{"formula": "hydroxylated m-HfO₂(001) with 7.6 bridging OH/nm²", "case": "band of the bend of OH bonded to two Hf (the 3rd highest in wavenumber of 5 such; 3 modes per cell) at the reacting site before the step O-H* + HfCl4 → O-HfCl3* + HCl, 1.1 nm² cell", "xc": "r2SCAN+rVV10", "remark": "such values missed their lab check in r2SCAN+rVV10; less sure, as it couples to atoms that were held", "harmonic wavenumber (intensity-weighted mean) [cm-1]": 630}
{"formula": "amorphous Ga2O3", "case": "Ga atom (bonded to 5 O; 3.70 Å from the defect) at an O vacancy holding one H (charge +1; as H on metal; the missing O was bonded to 3 Ga; nearest metals Ga at 1.9 Å, Ga at 2.2 Å, Ga at 2.6 Å, Ga at 2.7 Å and Ga at 2.9 Å)", "xc": "DFT-r2SCAN", "remark": "not checked against measurements; a learned potential made the glass; without the cell's charged background, about 0.2 eV higher per unit of positive charge; with the core hole its sign may differ", "initial-state Ga 1s binding-energy shift (relative to its element's mean in the defect-free film) [eV]": 0.02, "initial-state Ga 1s binding-energy shift (relative to the same atom without the defect) [eV]": -0.02}